Calculated properties

crystal	symmetry	method	remark	energy of mixing ΔE<sub>mix</sub> (reference states: VZn<sub>8</sub> and VPt<sub>8</sub>, both in space group I4/mmm) [meV per atom]
orthorhombic Pt<sub>3</sub>VZn<sub>5</sub>	Imm2	r2SCAN+rVV10	doubtful: the cell and its end members may not have kept one structure	-331.9